Computed values

triclinic ZnPS₃ in P-1, triclinic, free-standing 2D crystal, 2 monolayers by HISS (remark: doubtful) => mh* (harmonic average over directions) 0.641 mₑ